the (110) B2 nickel monosilicide surface (outermost layer NiSi, subsurface NiSi) was studied in r2SCAN meta-GGA, where its average surface stress (fxx + fyy)/2 (positive in tension) equals 5.5 N/m.

Within r2SCAN+rVV10, the (0001) Ba₃PN surface in P6₃/mmc (outermost layer half a plane of N, subsurface Ba₃P) is found to have an average surface stress (fxx + fyy)/2 (positive in tension) of -0.3 N/m.

the (101) GaAuV surface in P4/nmm (outermost layer Ga, subsurface V) was studied in r2SCAN meta-GGA, where its average surface stress (fxx + fyy)/2 (positive in tension) equals 1.6 N/m.

the (112) tetragonal Heusler FeRh₂Sb surface (outermost layer FeRh2Sb, subsurface FeRh2Sb) was studied in r2SCAN meta-GGA, where its average surface stress (fxx + fyy)/2 (positive in tension) equals 2.5 N/m.

the (010) La₄As₃O₄ surface in Amm2 (outermost layer La₄As₃O₄, subsurface La₄As₃O₄) was studied in r2SCAN meta-GGA, where its average surface stress (fxx + fyy)/2 (positive in tension) equals -1.0 N/m.

the (001) WTa surface in Imma (outermost layer Ta, subsurface W) was studied in r2SCAN meta-GGA, where its average surface stress (fxx + fyy)/2 (positive in tension) equals 3.8 N/m.

Within r2SCAN meta-GGA, the (101̄1) Ga₂Fe₃ surface in R3̄m (outermost layer Ga, subsurface Fe) is found to have an average surface stress (fxx + fyy)/2 (positive in tension) of 2.3 N/m.

Within r2SCAN meta-GGA, the (110) L12 hafnium trialuminide surface in Pm3̄m (outermost layer half a plane of Al, subsurface HfAl) is found to have an average surface stress (fxx + fyy)/2 (positive in tension) of 1.5 N/m.

Within r2SCAN+rVV10, the (0001) surface of RbGdSe2 in R-3m (ending in half a plane of Rb over Se) is found to have an average surface stress (fxx + fyy)/2 (positive in tension) of 0.0 N/m.

Within r2SCAN meta-GGA, the (103) YGe surface in I4₁/amd (outermost layer Y, subsurface Y and 2 Ge) is found to have an average surface stress (fxx + fyy)/2 (positive in tension) of 1.1 N/m.

Within r2SCAN meta-GGA, the (101) surface of Ca5MgZn2 in I4/mcm (ending in half a plane of Ca over Ca and Zn) is found to have an average surface stress (fxx + fyy)/2 (positive in tension) of 0.2 N/m.

Within r2SCAN meta-GGA, the (101) β1-ZnNi surface (outermost layer ZnNi, subsurface ZnNi) is found to have an average surface stress (fxx + fyy)/2 (positive in tension) of 2.9 N/m.

Within r2SCAN meta-GGA, the (110) Cr₄GeS₈ surface in F4̄3m (outermost layer S (out of CrS₂), subsurface CrS (out of CrS₂) and Cr₂GeS₄) is found to have an average surface stress (fxx + fyy)/2 (positive in tension) of 0.6 N/m.

the (011̄2) Al₆C₃N₂ surface in R3̄m (outermost layer N, subsurface 2 Al) was studied in r2SCAN meta-GGA, where its average surface stress (fxx + fyy)/2 (positive in tension) equals 3.8 N/m.

the (101) CoC₈O₄F₄·4H₂O surface in P1̄ (outermost layer H (out of OH), subsurface O (out of OH) and H) was studied in r2SCAN+U+rVV10, where its average surface stress (fxx + fyy)/2 (positive in tension) equals 0.3 N/m.

the (101̄0) Ga₂NiLa₆ surface in P6̄2m (outermost layer half a plane of La₂Ni, subsurface La) was studied in r2SCAN meta-GGA, where its average surface stress (fxx + fyy)/2 (positive in tension) equals 0.6 N/m.

the (110) orthorhombic perovskite iron(II) titanate surface (outermost layer Fe, subsurface O and O) was studied in r2SCAN+U, where its average surface stress (fxx + fyy)/2 (positive in tension) equals -0.5 N/m.

Within r2SCAN meta-GGA, the (011̄2) Ga₄Co surface in R3̄m (outermost layer 2 Ga, subsurface Co) is found to have an average surface stress (fxx + fyy)/2 (positive in tension) of -0.1 N/m.

Within r2SCAN+rVV10, the (100) In₂SiS₃ surface in P1̄ (outermost layer In, subsurface S) is found to have an average surface stress (fxx + fyy)/2 (positive in tension) of 0.3 N/m.

the (100) C₅H₁₀CuO₆ surface in P2₁ (outermost layer H (out of CuH₂), subsurface O (out of CO), H (out of HO), O (out of HO), HO, C (out of CO), O, H, CuH (out of CuH₂) and H) was studied in r2SCAN+rVV10, where its average surface stress (fxx + fyy)/2 (positive in tension) equals 0.1 N/m.

the (001) MnWB surface in Pnma (outermost layer Mn, subsurface B) was studied in r2SCAN meta-GGA, where its average surface stress (fxx + fyy)/2 (positive in tension) equals 3.6 N/m.

Within r2SCAN meta-GGA, the (001) surface of CaLa2Ag3 in P4/mmm (ending in half a plane of Ca over Ag) is found to have an average surface stress (fxx + fyy)/2 (positive in tension) of -0.1 N/m.

the (0001) PrLi₃Sb₂ surface in P3̄m1 (outermost layer half a plane of Li, subsurface Li and Sb) was studied in r2SCAN meta-GGA, where its average surface stress (fxx + fyy)/2 (positive in tension) equals 0.0 N/m.

The (01-1) surface of GeV2O6 in P-1 (ending in half a plane of O over VO) was studied in r2SCAN meta-GGA, where its average surface stress (fxx + fyy)/2 (positive in tension) equals 2.1 N/m.